First-principles data

## SiSn (Imm2)
GFN1-xTB (tight binding) results
volume per atom: 27.1 Å³ per atom

## In6AlP4As3 (R3m, rhombohedral), under uniaxial strain of -0.5% in the [0001] direction
LDA results
volume per atom: 25.5 Å³ per atom

## CuGa2Al3O8 (P1, triclinic)
MACE-MPA-0 (machine-learned potential) results
remark: doubtful
volume per atom: 10.3 Å³ per atom

## zinc-blende SiGe (F-43m)
GFN1-xTB (tight binding) results
volume per atom: 23.1 Å³ per atom